DFT results

At the PET-OMAD-S (machine-learned potential) level, a Ge_In center (next to 6 Cu and 6 In) in monoclinic CuIn [C2/m, No. 12] (1 in 15) shows a substitution energy of 0.21 eV. According to HSE06, As substituting for Te (3-fold site) in In2Te3 [Cm] (1 in 21) (remark: doubtful: it includes the strain energy of another functional's geometry) has a substitution energy of 1.04 eV. At the PBEsol+D3(BJ) level, monoclinic Sn4BiAs2 [C2/m, No. 12] shows an average DOS within approximately ±0.4 eV of the Fermi level of 0.405 states/eV per atom. At the HSE06 level, monoclinic ordered In3Ga6As1.5Sb6.5Bi [Cm, No. 8] (close pair) shows a theoretical electronic gap between occupied and empty levels of 0.020 eV. At the PBEsol level, a Mo_Cr center in tetragonal Ti2CrPt9 [P4/mmm, No. 123] (1 in 4) (remark: doubtful) shows a total magnetic moment per cell of 11.24 Bohr magnetons. Experimentally, undoped MgTiO3 (R-3) has a band gap of 3.7 eV (298 K). At the OFR2 level, Hf substituting for Ti in geikielite (MgTiO3) [R-3] (25% Hf) shows a theoretical largest energy gap near the Fermi level of 3.765 eV and a theoretical electronic gap between occupied and empty levels of 3.765 eV. At the optB86b-vdW+SOC level, the (100) surface plane of tetragonal NbNi8 [I4/mmm, No. 139] (3.7 Å film) (remark: doubtful: it includes the strain energy of another functional's geometry) shows a surface energy per unit area of 2.73 J/m2. According to HSE06, WMoCrC3 [P-6] has an average DOS within approximately ±0.4 eV of the Fermi level of 0.172 states/eV per atom.